First-principles data

## Sr2Zn3Ga4Pb in #115
r²SCAN results
ΔHf: -0.36 eV atom⁻¹

## IrNiCu3Al5 in #8
PBEsol results
ΔHf: -0.44 eV atom⁻¹